Calculated properties

the second transition state in the aqueous cleavage of the Si-O bond of Si(OH)2-O in the ring Si(OH)2O(SiH2O)2 (a cluster model of strained SiO2) by OH⁻ with N(CH3)4⁺, 3 further explicit waters, etchant at 1 mol/L, its parts already together, associative path; at this point: Si-O breaks; B3LYP-D4/C-PCM; Si-O distance (bond to the leaving group): 2.243 Å; magnitude of the imaginary frequency: 197 cm-1
intermediate for Si-O bond breaking in SiH(GeH3)2-OH, a molecular cluster model of SiGe, under acid hydrolysis by H3O⁺ in water, 3 further explicit waters, etchant at 1 mol/L, associative path; at this point: adduct; B3LYP-D4/C-PCM; Si-O distance (bond to the leaving group): 1.879 Å
the second transition state in the aqueous cleavage of the Si-O bond of SiF3-OAl(OH)3⁻ (a cluster model of a silicate of Al) by HF2⁻, 3 further explicit waters, etchant at 1 mol/L, associative path; at this point: Si-O forms and H transfer; B3LYP-D4/C-PCM (remark: continuum solvation is poor at so high a charge); Si-O distance (bond to the leaving group): 1.678 Å; magnitude of the imaginary frequency: 90 cm-1; Si-O distance (forming bond): 2.829 Å; angle between the forming bond and the bond to the leaving group: 76 degrees
the intermediate in the aqueous cleavage of the Si-O bond of Si(OH)2-O in the ring Si(OH)2O(SiH2O) (a cluster model of strained SiO2) by H3PO4 with H3O⁺, 3 further explicit waters, etchant at 1 mol/L, its parts already together, associative path; at this point: adduct; B3LYP-D4/C-PCM; Si-O distance (bond to the leaving group): 1.719 Å
the intermediate in the aqueous cleavage of the Si-O bond of Si(OH)2F-OSi(OH)3 (a cluster model of SiO2) by F⁻, 2 further explicit waters, etchant at 1 mol/L, associative path; at this point: adduct; B3LYP-D4/C-PCM; Si-O distance (bond to the leaving group): 1.668 Å
intermediate IM2 in the attack of HF on Si(OH)2F-OSiH3 (a molecular model of SiO2) leading to Si–O cleavage in water, 1 further explicit water, etchant at 1 mol/L, associative path; at this point: adduct; B3LYP-D4/C-PCM; Si-O distance (bond to the leaving group): 1.896 Å
Int-2 in the acidic hydrolytic breaking of the silicon–oxygen bond of SiF3–OSi(OH)3 (cluster model for SiO2) with aqueous H3O⁺, 6 further explicit waters, etchant at 1 mol/L, associative path; at this point: adduct; B3LYP-D4/C-PCM; Si-O distance (bond to the leaving group): 1.855 Å